DFT results

With MS-PBEl, we obtain for an O_i⁰ center in monoclinic Al3In2P2Sb3 (Cm, #8) (30 atoms per supercell) a theoretical gap between filled and empty levels of 0.077 eV.
Calculations on O substituting for N (site 2 of 3) in Mg3CrN4 (Pmn21) (1 in 16) with r2SCAN+rVV10 yield a theoretical gap between filled and empty levels of 0.407 eV.
Calculations on In substituting for Sn in CdSnPSb (I212121) (1 in 8) with DFT (PBEsol) yield a theoretical gap between filled and empty levels of 0.000 eV.
Calculations on a Sn_As center (next to 3 Se) in triclinic As2SSe2 (P-1, #2) (1/12 substitution) with PBEsol+D3(BJ) yield a theoretical gap between filled and empty levels of 0.000 eV.
With DFT (PBEsol), we obtain for an I_Se center (site 3 of 3) in enargite-type Cu3PSe4 (1/16 substitution) a theoretical gap between filled and empty levels of 0.000 eV.
With r2SCANh, we obtain for H2CuSeO5 (P-1) a theoretical gap between filled and empty levels of 2.773 eV and a largest spin moment on one atom of 0.779 μB.
Calculations on Sn substituting for Ga (site 1 of 2) in In5Ga2As7 (Cm) (1 in 6) with r2SCAN+D3(BJ)-ATM yield a theoretical gap between filled and empty levels of 0.000 eV.
With BEEF-vdW, we obtain for Al substituting for Hg in Ag2HgGeTe4 (I-4) (1 in 4) a theoretical gap between filled and empty levels of 0.000 eV.
With DFT (r2SCAN), we obtain for tetragonal CsF4Fe (P4/nmm, #129) (remark: not the ground state; doubtful: two programs disagree under PBEsol) a theoretical gap between filled and empty levels of 1.268 eV.
Calculations on a neutral In interstitial in In3PAsSb (P-4m2) (24-atom cell) with hybrid DFT (HSE06) yield a theoretical gap between filled and empty levels of 0.000 eV.
With M08-SO, we obtain for Sb substituting for Se (next to 1 As and 1 Se) in As2Se5 (Fdd2) (1 in 20) a theoretical gap between filled and empty levels of 3.006 eV.
Calculations on a Vac_S⁰ center in lenaite (AgFeS2) (40 atoms per supercell) with DFT (PBEsol) yield a theoretical gap between filled and empty levels of 0.000 eV.
Calculations on a Ni_Al center in rhombohedral AlLaO3 (x_Ni = 7.14%) with hybrid DFT (HSE06) yield a theoretical gap between filled and empty levels of 1.755 eV, a net spin moment of the cell of 1 μB and a largest spin moment on one atom of 0.895 μB.
With hybrid DFT (HSE06), we obtain for a Se_O center in monoclinic F4IrO2Rb2 (C2/m, #12) (1/8 substitution) a theoretical gap between filled and empty levels of 1.372 eV, a net spin moment of the cell of 4 μB and a largest spin moment on one atom of 0.684 μB.
With DFT (PBEsol), we obtain for Ga substituting for Zn in MgLaZnIn (F-43m) (1 in 8) a theoretical gap between filled and empty levels of 0.000 eV.
With LDA (VWN), we obtain for trigonal N7Nb3Ta2V2 (P3m1, #156) a theoretical gap between filled and empty levels of 0.000 eV.
Calculations on Hg6SSe2Te3 (P1) with hybrid DFT (HSE06) yield a theoretical gap between filled and empty levels of 0.022 eV.
With PBE0, we obtain for Ta substituting for Ni in BaNiO3 (P63mc) (1 in 6) a theoretical gap between filled and empty levels of 2.306 eV, a net spin moment of the cell of 1 μB and a largest spin moment on one atom of 0.865 μB.
Calculations on pyrite-type O2Pb with hybrid DFT (HSE06) yield a theoretical gap between filled and empty levels of 0.000 eV.
With optB86b-vdW, we obtain for a Sb_i⁰ center in tetragonal AsIn7Sb6 (I-4m2, #119) (28 atoms per supercell) a theoretical gap between filled and empty levels of 0.000 eV.
With DFT (PBEsol), we obtain for a neutral S vacancy (site 2 of 2) in Sn4S6SeTe (R3m) (24-atom cell) a theoretical gap between filled and empty levels of 0.000 eV.
With DFT-LDA, we obtain for a P_N center in tetragonal Mg2N4SiSn (I-42m, #121) (x_P = 25%) a theoretical gap between filled and empty levels of 0.033 eV.
With hybrid DFT (HSE06), we obtain for a Vac_Ga⁰ center (site 4 of 5) in rhombohedral Ga5In2Sb7 (R3m, #160) (42 atoms per supercell) (remark: doubtful: the moment doesn't fit the electron count, so bands are partly filled on this k-mesh) a theoretical gap between filled and empty levels of 0.000 eV, a net spin moment of the cell of 0.500 μB and a largest spin moment on one atom of 0.072 μB.
With r2SCAN+D3(BJ)-ATM, we obtain for a Vac_N⁰ center (next to 4 In, 1 Sc and 1 Y) in tetragonal In2N4ScY (I4/mmm, #139) (32 atoms per supercell) a theoretical gap between filled and empty levels of 0.000 eV.
Calculations on a neutral F vacancy (site 1 of 3) in KFeAgF6 (C2) (27-atom cell) with DFT (PBEsol) yield a theoretical gap between filled and empty levels of 0.085 eV.
Calculations on vanadium incorporated on the Si sublattice in cubic Bi4O12Si3 (I-43d, #220) (1/6 substitution) with DD-RSH-CAM yield a theoretical gap between filled and empty levels of 5.597 eV, a net spin moment of the cell of 1 μB and a largest spin moment on one atom of 0.974 μB.
With DFT (PBEsol), we obtain for a Se_Cd center in stannite CdCu2SnTe4 (1/4 substitution) a theoretical gap between filled and empty levels of 0.034 eV.
With hybrid DFT (HSE06), we obtain for an As_O center (1-fold site) in orthorhombic O5V2 (Pmmn, #59) (1/20 substitution) a theoretical gap between filled and empty levels of 0.000 eV, a net spin moment of the cell of 5 μB and a largest spin moment on one atom of 1.150 μB.
Calculations on a Bi_Sn center (site 2 of 3) in trigonal Pb3SSe5Sn3 (P3m1, #156) (1/12 substitution) with DFT (r2SCAN) yield a theoretical gap between filled and empty levels of 0.000 eV.
With SCAN+rVV10, we obtain for a Vac_Pb⁰ center (site 5 of 5) in monoclinic Pb7S6Se2Sn (P2/m, #10) (32 atoms per supercell) a theoretical gap between filled and empty levels of 0.000 eV.
Calculations on a Vac_Si⁰ center in monoclinic CdO5SiSn (C2/c, #15) (48 atoms per supercell) with DFT-LDA yield a theoretical gap between filled and empty levels of 0.046 eV.
With vdW-DF3-opt2, we obtain for a Bi_Te center in tetragonal CuInTe2 (I-42d, #122) (x_Bi = 5%) a theoretical gap between filled and empty levels of 0.000 eV.